formation of RuCl3 and SiCl4 from RuCl4 and SiCl3 via gas-phase abstraction by CCSD(T)//ωB97X-D3(BJ) (remark: the same calculation in ωB97M-V missed its lab check on transition metals' reaction enthalpies; a ground state's spin is unsure) → enthalpy of reaction at 298 K -229.4 kJ mol⁻¹
Al6Re (Cmcm, No. 63) by DFT (PBEsol) (remark: not checked against measurements) → ρ₀λ product along a (constant mean free path approximation) 52.5 ×10⁻¹⁶ Ω m², ρ₀λ product along b (constant mean free path approximation) 25.8 ×10⁻¹⁶ Ω m², ρλ along the c axis at constant λ 21.8 ×10⁻¹⁶ Ω m², direction-averaged ρ₀λ product (constant mean free path approximation) 28.9 ×10⁻¹⁶ Ω m²
amorphous HfO2 with 6.7 OH/nm², reaction O-H* + HfCp(NMe2)3 → O-Hf(C5H5)(NMe2)2* + HNMe2 (HfCp(NMe2)3 = (cyclopentadienyl)tris(dimethylamido)hafnium) at a full inhibitor layer of 2,2,6,6-tetramethyl-3,5-heptanedione (enol) (bound by Hthd + OH* → C11H19O2* + H2O; 1.7 per nm²), less one molecule per cell,, 1.19 nm² periodic slab, gas held at 10 Pa by transition-state theory on ωB97M-V//r²SCAN+rVV10 (remark: not checked against measurements; one patch of a glass that a learned potential made; with estimated vibrations) → Arrhenius activation energy referenced to the adsorbed state at 250 °C 0.19 eV, log10(k/s⁻¹) from the adsorbed state at 250 °C 9.2, log10 kr (reverse reaction, kr in s⁻¹) at 250 °C 10.0, decadic logarithm of the reaction probability per incident molecule at 250 °C 0.0
vitreous TiO2, one Ar atom, at the bottleneck of one simulation cell, within a ring of 5 Ti and 5 O, centered 1.62 Å from the nearest atom of the unperturbed glass, shortest contact Ar···O 2.44 Å by r²SCAN+rVV10 (remark: a learned potential made the glass; bonds of the glass change) → jump length across the barrier 5.0 Å, greatest start-to-end displacement of an atom of the glass matrix in the activated hop 0.4 Å, single-jump Ea from the less stable side (coarser settings) 1.71 eV, ETS − E(deeper site) for that single hop at coarser settings 3.10 eV
oxygen vacancy (V_O) in amorphous indium gallium oxide with In:Ga = 1:5, realization no. 7 of the 180-atom cell, electron chemical potential at the CBM, atomic reference ½O2 by HSE06 (relaxed in HSE06) (remark: a learned potential made the glass; not checked against measurements) → ΔEf(min) + ΔEm(long-range) for charge state +2 4.25 eV
adlayer of SiH3 on Si-terminated IrSi(011) (axes b < a < c), 1.57 nm² surface supercell by RPBE//rev-vdW-DF2 (remark: not checked against measurements; at best metastable in rev-vdW-DF2) → integral formation energy per adsorbate at 0.6 nm⁻², SiH4(g)/H2(g) references -0.91 eV, integral formation energy per adsorbate at 5.7 nm⁻², SiH4(g)/H2(g) references -0.52 eV, integral formation energy per adsorbate at 6.4 nm⁻², SiH4(g)/H2(g) references -0.40 eV
otherwise H-covered 4H-SiC(000-1), reaction H(g) + CH3* → CH4(g) (abstraction by a radical) at a surface C atom, a neighbouring C bears H, 0.98 nm² cell by r²SCAN+rVV10 → transition-state shift in the cell's outward dipole with respect to the surface before the reaction step -0.16 e Å, Δμ⊥ per cell after the step vs. the surface before it (positive outward, any gas product removed) -0.02 e Å
m-HfO2(001)/a-SiO2 heterostructure, O atom (bonded to 1 Si at 1.61 Å and 2 Hf at 2.25 to 2.31 Å; 4.6 Å from the defect's centre; 0.2 Å into the monoclinic HfO2 from the interface) at an O vacancy with 2 La in place of 2 Hf beside it (charge -1; spin moment 1 μB; 0.9 Å into the monoclinic HfO2 from the interface) in a stack by HSE06 ΔSCF (remark: atoms' shifts narrowly missed their lab check; one small model of the interface; the mean of any spin-split line; includes a wider rearrangement of the stack) → O 1s core-electron binding energy (CEBE) minus its mean inside the monoclinic HfO2 without the defect 0.31 eV
the gas-phase abstraction RhCl(CO)2 + CH3 → Rh(CO)2 + CH3Cl by PW6B95-D3(BJ)//ωB97X-D3(BJ) (remark: the same calculation in ωB97M-V missed its lab check on transition metals' reaction enthalpies) → enthalpy of reaction at 298 K -3.0 kJ mol⁻¹
amorphous indium zinc oxide with an atomic In:Zn ratio of 1:5, O atom (bonded to 4 Zn; to 5 Zn without the defect; 3.43 Å from the defect) at interstitial H (charge +1; as a hydroxyl; nearest metals Zn at 2.4 Å, Zn at 2.4 Å, Zn at 2.6 Å, Zn at 2.7 Å and Zn at 2.7 Å) by DFT (r2SCAN) (remark: not checked against measurements; a learned potential made the glass; without the cell's charged background, about 0.2 eV higher per unit of positive charge; with the core hole its sign may differ) → initial-state contribution to the O 1s binding energy shift from the average over O atoms in the defect-free film -0.52 eV, O 1s binding energy shift in the initial-state approximation, relative to the same atom without the defect 0.25 eV
C (Fd-3m, No. 227), substitutional K atom by r²SCAN with HSE06 band edges (remark: the host's gap may be too narrow) → (+/0) CTL above the VBM 2.27 eV, (+/0) CTL below the CBM 3.03 eV, (0/-) CTL above the VBM 3.25 eV, (0/-) CTL below the CBM 2.05 eV, (-/2-) CTL above the VBM 4.38 eV, (-/2-) CTL below the CBM 0.92 eV
gas-phase dissociative electron attachment e⁻ + Si(OMe)3(OtBu) → Si(OMe)3⁻ + OtBu by B2GP-PLYP-D3(BJ)//ωB97X-D3(BJ) (remark: not checked against measurements) → Eth (thermochemical, 0 K) 4.15 eV
surface reaction NH2* + O* → NH* + OH* on the Si-terminated NbSi2(10-12) surface by RPBE//rev-vdW-DF2 (remark: not checked against measurements; the surface itself rearranges) → ΔE_rxn (species adsorbed separately) 0.45 eV
CH3CH2OH* decomposition to CH3CH2O* + H* over Ru(0001) in the presence of coadsorbed ethylcyclopentadienyl (EtCp) at 1.9 nm⁻², 1.59 nm² surface supercell by optB88-vdW//rev-vdW-DF2 (remark: the same calculation in rev-vdW-DF2 missed its lab check on clean surfaces' barriers; it binds differently on the clean surface; the clean surface's cell may differ in width) → ΔETS relative to the clean surface (gas-phase reference for both) -0.02 eV
hydroxylated w-ZnO(0001) with a bridging OH coverage of 5.6 nm⁻², C atom (bonded to N and 2 C) of intact adsorbed aniline, areal coverage of 0.92 per square nanometer by r²SCAN+rVV10 (remark: the slab has an unscreened polarization field; a bond of the surface opens) → bond distance R(C–N) 1.39 Å, d_C-C 1.40 Å, height z (z = 0 at the top heavy atom of the adsorbate-free surface) 1.0 Å
the gas-phase dissociation SiF4(py)⁻ → SiF3(py) + F⁻, py: pyridine by ωB97M-V//ωB97X-D3(BJ) (remark: not checked against measurements) → dissociation energy (T = 0 K) 3.32 eV
H/Si0.5Ge0.5(100)-(2×1) (two H per dimer, one on each atom), reaction Si-H* + SiH2Cl2 → Si-Cl* + SiH3Cl, 1.22 nm² periodic slab, gas held at 10 Pa by transition-state theory on optB88-vdW//r²SCAN+rVV10 (remark: r2SCAN+rVV10 missed its lab check on sticking probabilities; one random arrangement of the alloy; with estimated vibrations) → log10 of the net rate per site in s⁻¹ at 150 °C, ignoring competing reactions -12.0, log10 of the net rate per site in s⁻¹ at 250 °C, ignoring competing reactions -9.6, log10 of the net rate per site in s⁻¹ at 350 °C, ignoring competing reactions -7.9, log10 of the net rate per site in s⁻¹ at 450 °C, ignoring competing reactions -6.7
gas-phase ion-pair formation e⁻ + W(CO)4(CNMe) → W(CO)3(CNMe)⁻ + CO⁺ + e⁻, CNMe: methyl isocyanide by B2GP-PLYP-D3(BJ)//ωB97X-D3(BJ) (remark: not checked against measurements) → Eth (thermochemical, 0 K) 14.52 eV
amorphous Si3N4 with 4.3 NH2 and 4.3 NH per nm², tricarbonyl(trimethylenemethane)ruthenium adsorbed on a full inhibitor layer of 2,2,6,6-tetramethyl-3,5-heptanedione (enol) (bound by Hthd + NH2* → C11H19O2* + NH3; 1.7 per nm²), 1.16 nm² cell, gas at 10 Pa by transition-state theory on ωB97M-V//r²SCAN+rVV10 (remark: not checked against measurements; one patch of a glass that a learned potential made; the slab has a lower form; with estimated vibrations) → lg θeq for molecular adsorption at 250 °C, with no reactions considered -8.8
a free-standing (-201) film of 4 cation layers cut from β (C2/m) Ga2O3, indexed on a 12.2 × 3.0 × 5.8 Å cell, bare by r²SCAN+rVV10 (remark: not checked against measurements; the film left that phase as it relaxed, and what it became depends on the search; the k-mesh can miss a band edge) → mean IE of the two faces 8.00 eV, χ (mean of both faces) 4.82 eV, calculated electronic band gap (counting any surface states) 3.18 eV
gas-phase dissociative ionization e⁻ + MgCp(NHMe) → MgCp + NHMe⁺ (rearranged) + 2 e⁻ by r²SCAN-D4//ωB97X-D3(BJ) (remark: not checked against measurements) → Eth (thermochemical, 0 K) 9.07 eV
clean Al(111), O atom (in Cl3MoO; bonded to Mo) of the adsorbed product of the step MoOCl4 → MoOCl3* + Cl*, areal coverage of 0.91 per square nanometer by RPBE ΔSCF on r²SCAN+rVV10 geometries (remark: not checked against measurements; the product may have lower forms) → O 1s XPS chemical shift referenced to O bonded to Mo in the free MoOCl4 molecule after addition of the adsorbate-free surface's work function -4.93 eV
amorphous Si2N2O with 1.7 × 10¹⁴ NH2/cm², 3.4 × 10¹⁴ OH/cm² and 3.4 × 10¹⁴ NH/cm², etch step (*NH)2(*O)SiF + HF(g) → (*NH)2SiF2 + *OH (HF breaking the Si-O back bond), 1.18 nm² cell, at the silicon atom that initially has bonds of 1.59 Å to fluorine, 1.64 Å to oxygen and 1.69 and 1.71 Å to nitrogen and loses the 1.64 Å bond by r²SCAN+rVV10 (remark: one patch of a glass that a learned potential made; one site of one small amorphous model; the surface is metastable, as it has a lower form) → ZPE correction to Ea (adsorbed state → TS) -0.03 eV, ZPE correction to the transition-state energy relative to the separated reactants 0.04 eV, ΔZPE_ads (before reaction) 0.07 eV
clean Ru(0001) surface versus an a-TiO2 surface with 4.1 OH groups per nm², initial uptake of tricarbonyl(trimethylenemethane)ruthenium after the inhibitor butylphosphonic acid (100 Pa; a layer with a one-molecule gap in each cell wherever it stays), p_precursor = 10 Pa by transition-state theory on rev-vdW-DF2//r²SCAN+rVV10 (no better than guessing on published processes) (remark: this method missed its lab check on sticking probabilities; first steps on ideal surfaces, not a film's selectivity; one patch of a glass that a learned potential made; this approach missed its lab check on selectivity; uptake on Ru(0001) is rough; uptake on TiO2 is rough) → log10 of the uptake rate ratio of Ru(0001) to TiO2 at 150 °C -5.6, log10 of the uptake rate ratio of Ru(0001) to TiO2 at 250 °C -4.6